Simulation summary

## single Co adatom on Pd-substituted Mo(110) (Pd in 1/4 of the top layer)
transition-state theory on r2SCAN+rVV10 results
remark: not checked against measurements; functionals disagree on its spin; the added element's arrangement is assumed
per-path rate constant for hopping in the lowest-barrier direction at 25 °C: 270 s⁻¹
per-path rate constant for hopping in the lowest-barrier direction at 100 °C: 28000 s⁻¹
per-path rate constant for hopping in the lowest-barrier direction at 250 °C: 5.6e+06 s⁻¹
per-path rate constant for hopping in the lowest-barrier direction at 400 °C: 1.1e+08 s⁻¹

## isolated S adatom on Ta(100)
transition-state theory on RPBE with r2SCAN+rVV10's prefactor results
remark: the same calculation in r2SCAN+rVV10 missed its lab check on barriers
per-path rate constant for hopping in the lowest-barrier direction at 25 °C: 2e-07 s⁻¹
per-path rate constant for hopping in the lowest-barrier direction at 100 °C: 0.0017 s⁻¹
per-path rate constant for hopping in the lowest-barrier direction at 250 °C: 51 s⁻¹
per-path rate constant for hopping in the lowest-barrier direction at 400 °C: 15000 s⁻¹

## lone Na adatom on pristine Ge(100) (asymmetric dimers, p(2×2) periodicity)
transition-state theory on PBEsol with r2SCAN+rVV10's prefactor results
remark: the same calculation in r2SCAN+rVV10 missed its lab check on barriers; it lies within the top layers, so is no ordinary adatom; only a scale, as the barrier is under 3 kT
per-path rate constant for hopping in the lowest-barrier direction at 100 °C: 1.1e+11 s⁻¹
per-path rate constant for hopping in the lowest-barrier direction at 250 °C: 2.5e+11 s⁻¹
per-path rate constant for hopping in the lowest-barrier direction at 400 °C: 3.9e+11 s⁻¹

## single Zr adatom on 1L h-BN
transition-state theory on rev-vdW-DF2 with r2SCAN+rVV10's prefactor results
remark: the same calculation in r2SCAN+rVV10 missed its lab check on barriers; a closer site of lower spin may have been missed
per-path rate constant for hopping in the lowest-barrier direction at 25 °C: 2.1e+08 s⁻¹
per-path rate constant for hopping in the lowest-barrier direction at 100 °C: 1.4e+09 s⁻¹
per-path rate constant for hopping in the lowest-barrier direction at 250 °C: 1.3e+10 s⁻¹
per-path rate constant for hopping in the lowest-barrier direction at 400 °C: 4.3e+10 s⁻¹

## a single Al adatom on Rh(111) under 1.5% of biaxial tension
transition-state theory on RPBE with PBEsol's prefactor results
remark: not checked against measurements
per-path rate constant for hopping in the lowest-barrier direction at 25 °C: 1.4e+09 s⁻¹
per-path rate constant for hopping in the lowest-barrier direction at 100 °C: 6.9e+09 s⁻¹
per-path rate constant for hopping in the lowest-barrier direction at 250 °C: 4.4e+10 s⁻¹
per-path rate constant for hopping in the lowest-barrier direction at 400 °C: 1.2e+11 s⁻¹

## one Al atom adsorbed on the Ir(111) slab with an applied equibiaxial tensile strain of 3%
transition-state theory on r2SCAN+rVV10 results
remark: not checked against measurements; the program warned about an electronic state
per-path rate constant for hopping in the lowest-barrier direction at 25 °C: 4e+06 s⁻¹
per-path rate constant for hopping in the lowest-barrier direction at 100 °C: 6.7e+07 s⁻¹
per-path rate constant for hopping in the lowest-barrier direction at 250 °C: 1.7e+09 s⁻¹
per-path rate constant for hopping in the lowest-barrier direction at 400 °C: 1e+10 s⁻¹

## isolated Bi adatom on Re(0001)
transition-state theory on PBEsol with r2SCAN+rVV10's prefactor results
remark: the same calculation in r2SCAN+rVV10 missed its lab check on barriers; only a scale, as the barrier is under 3 kT
per-path rate constant for hopping in the lowest-barrier direction at 250 °C: 9.8e+10 s⁻¹
per-path rate constant for hopping in the lowest-barrier direction at 400 °C: 1.6e+11 s⁻¹

## a single Ta adatom on Ru(0001) under 1.5% of biaxial tension
transition-state theory on r2SCAN+rVV10 results
remark: not checked against measurements
per-path rate constant for hopping in the lowest-barrier direction at 25 °C: 1600 s⁻¹
per-path rate constant for hopping in the lowest-barrier direction at 100 °C: 110000 s⁻¹
per-path rate constant for hopping in the lowest-barrier direction at 250 °C: 1.3e+07 s⁻¹
per-path rate constant for hopping in the lowest-barrier direction at 400 °C: 1.9e+08 s⁻¹

## single Ni adatom on fully H-passivated 4H-SiC(0001), one H on every outermost Si atom
transition-state theory on HSE06//r2SCAN+rVV10 with r2SCAN+rVV10's prefactor results
remark: the same calculation in r2SCAN+rVV10 missed its lab check on barriers
per-path rate constant for hopping in the lowest-barrier direction at 25 °C: 510000 s⁻¹
per-path rate constant for hopping in the lowest-barrier direction at 100 °C: 1.3e+07 s⁻¹
per-path rate constant for hopping in the lowest-barrier direction at 250 °C: 5.3e+08 s⁻¹
per-path rate constant for hopping in the lowest-barrier direction at 400 °C: 4.2e+09 s⁻¹

## isolated W atom on Cu(111) precovered with 1/4 monolayer of S
transition-state theory on PBEsol results
remark: not checked against measurements; the added element's arrangement is assumed; the prefactor is assumed, and may be tenfold off
per-path rate constant for hopping in the lowest-barrier direction at 25 °C: 8.5e-19 s⁻¹
per-path rate constant for hopping in the lowest-barrier direction at 100 °C: 1.7e-12 s⁻¹
per-path rate constant for hopping in the lowest-barrier direction at 250 °C: 2.8e-05 s⁻¹
per-path rate constant for hopping in the lowest-barrier direction at 400 °C: 0.30 s⁻¹

## a single In adatom on Ag(111)
transition-state theory on PBEsol with r2SCAN+rVV10's prefactor results
remark: the same calculation in r2SCAN+rVV10 missed its lab check on barriers; only a scale, as the barrier is under 3 kT
per-path rate constant for hopping in the lowest-barrier direction at 25 °C: 1.6e+11 s⁻¹
per-path rate constant for hopping in the lowest-barrier direction at 100 °C: 2.2e+11 s⁻¹
per-path rate constant for hopping in the lowest-barrier direction at 250 °C: 3.2e+11 s⁻¹
per-path rate constant for hopping in the lowest-barrier direction at 400 °C: 3.9e+11 s⁻¹

## a single Sb adatom on Si(100)-(2×1), with one Cl on each dimer atom
transition-state theory on rev-vdW-DF2 with r2SCAN+rVV10's prefactor results
remark: the same calculation in r2SCAN+rVV10 missed its lab check on barriers; the adatom is metastable, as it's lower once it enters or rearranges the surface; only a scale, as the barrier is under 3 kT
per-path rate constant for hopping in the lowest-barrier direction at 25 °C: 1.4e+11 s⁻¹
per-path rate constant for hopping in the lowest-barrier direction at 100 °C: 1.9e+11 s⁻¹
per-path rate constant for hopping in the lowest-barrier direction at 250 °C: 2.6e+11 s⁻¹
per-path rate constant for hopping in the lowest-barrier direction at 400 °C: 3e+11 s⁻¹

## a single Na adatom on Zn(0001)
transition-state theory on PBEsol with r2SCAN+rVV10's prefactor results
remark: the same calculation in r2SCAN+rVV10 missed its lab check on barriers; a barrier under about 0.01 eV isn't resolved; only a scale, as the barrier is under 3 kT
per-path rate constant for hopping in the lowest-barrier direction at 25 °C: 1.2e+12 s⁻¹
per-path rate constant for hopping in the lowest-barrier direction at 100 °C: 1.2e+12 s⁻¹
per-path rate constant for hopping in the lowest-barrier direction at 250 °C: 1.2e+12 s⁻¹
per-path rate constant for hopping in the lowest-barrier direction at 400 °C: 1.2e+12 s⁻¹

## a single Ge adatom on Ni(100)
transition-state theory on r2SCAN+rVV10 with RPBE's prefactor results
remark: this method missed its lab check on barriers
per-path rate constant for hopping in the lowest-barrier direction at 25 °C: 0.31 s⁻¹
per-path rate constant for hopping in the lowest-barrier direction at 100 °C: 130 s⁻¹
per-path rate constant for hopping in the lowest-barrier direction at 250 °C: 130000 s⁻¹
per-path rate constant for hopping in the lowest-barrier direction at 400 °C: 5.8e+06 s⁻¹

## a single Ag adatom on monolayer WSe2 under 1.5% of biaxial tension
transition-state theory on PBEsol with r2SCAN+rVV10's prefactor results
remark: the same calculation in r2SCAN+rVV10 missed its lab check on barriers; only a scale, as the barrier is under 3 kT
per-path rate constant for hopping in the lowest-barrier direction at 100 °C: 7.4e+10 s⁻¹
per-path rate constant for hopping in the lowest-barrier direction at 250 °C: 1.5e+11 s⁻¹
per-path rate constant for hopping in the lowest-barrier direction at 400 °C: 2.2e+11 s⁻¹

## isolated Zr adatom on Pd(111)
transition-state theory on PBEsol results
remark: the same calculation in r2SCAN+rVV10 missed its lab check on barriers; only a scale, as the barrier is under 3 kT
per-path rate constant for hopping in the lowest-barrier direction at 400 °C: 2.6e+11 s⁻¹

## isolated Hf adatom on W(100)
transition-state theory on RPBE with r2SCAN+rVV10's prefactor results
remark: the same calculation in r2SCAN+rVV10 missed its lab check on barriers
per-path rate constant for hopping in the lowest-barrier direction at 25 °C: 4.5e-11 s⁻¹
per-path rate constant for hopping in the lowest-barrier direction at 100 °C: 1.6e-06 s⁻¹
per-path rate constant for hopping in the lowest-barrier direction at 250 °C: 0.26 s⁻¹
per-path rate constant for hopping in the lowest-barrier direction at 400 °C: 200 s⁻¹

## a single Cu adatom on Fe(100)
transition-state theory on RPBE results
remark: the same calculation in r2SCAN+rVV10 missed its lab check on barriers
per-path rate constant for hopping in the lowest-barrier direction at 25 °C: 17000 s⁻¹
per-path rate constant for hopping in the lowest-barrier direction at 100 °C: 770000 s⁻¹
per-path rate constant for hopping in the lowest-barrier direction at 250 °C: 5.8e+07 s⁻¹
per-path rate constant for hopping in the lowest-barrier direction at 400 °C: 6.4e+08 s⁻¹

## Cl adatom on bare NiAl(110)
transition-state theory on r2SCAN+rVV10 results
remark: this method missed its lab check on barriers; only a scale, as the barrier is under 3 kT
per-path rate constant for hopping in the lowest-barrier direction at 25 °C: 3.9e+11 s⁻¹
per-path rate constant for hopping in the lowest-barrier direction at 100 °C: 5.7e+11 s⁻¹
per-path rate constant for hopping in the lowest-barrier direction at 250 °C: 8.8e+11 s⁻¹
per-path rate constant for hopping in the lowest-barrier direction at 400 °C: 1.1e+12 s⁻¹

## a single B adatom on monolayer 1T-SnS2
transition-state theory on r2SCAN+rVV10 results
remark: this method missed its lab check on barriers; may depend on the cell and k-mesh
per-path rate constant for hopping in the lowest-barrier direction at 25 °C: 4.4e-24 s⁻¹
per-path rate constant for hopping in the lowest-barrier direction at 100 °C: 1e-16 s⁻¹
per-path rate constant for hopping in the lowest-barrier direction at 250 °C: 2.5e-08 s⁻¹
per-path rate constant for hopping in the lowest-barrier direction at 400 °C: 0.0012 s⁻¹

## a single Co adatom on bare WC(0001), ending in W
transition-state theory on r2SCAN+rVV10 results
remark: this method missed its lab check on barriers
per-path rate constant for hopping in the lowest-barrier direction at 25 °C: 550000 s⁻¹
per-path rate constant for hopping in the lowest-barrier direction at 100 °C: 1.3e+07 s⁻¹
per-path rate constant for hopping in the lowest-barrier direction at 250 °C: 4.6e+08 s⁻¹
per-path rate constant for hopping in the lowest-barrier direction at 400 °C: 3.4e+09 s⁻¹

## isolated Hf adatom on NH-terminated TiN(111) (1 ML NH on the sites of the next N layer)
transition-state theory on RPBE with r2SCAN+rVV10's prefactor results
remark: the same calculation in r2SCAN+rVV10 missed its lab check on barriers; the adatom is metastable, as it's lower once it enters or rearranges the surface; it has partly or wholly broken a bond of the surface; an idealized termination
per-path rate constant for hopping in the lowest-barrier direction at 25 °C: 2.5e-12 s⁻¹
per-path rate constant for hopping in the lowest-barrier direction at 100 °C: 1.9e-07 s⁻¹
per-path rate constant for hopping in the lowest-barrier direction at 250 °C: 0.070 s⁻¹
per-path rate constant for hopping in the lowest-barrier direction at 400 °C: 86 s⁻¹

## isolated F adatom on Hf(0001)
transition-state theory on PBEsol results
remark: the same calculation in r2SCAN+rVV10 missed its lab check on barriers
per-path rate constant for hopping in the lowest-barrier direction at 25 °C: 2.1e+07 s⁻¹
per-path rate constant for hopping in the lowest-barrier direction at 100 °C: 2.5e+08 s⁻¹
per-path rate constant for hopping in the lowest-barrier direction at 250 °C: 4.2e+09 s⁻¹
per-path rate constant for hopping in the lowest-barrier direction at 400 °C: 2e+10 s⁻¹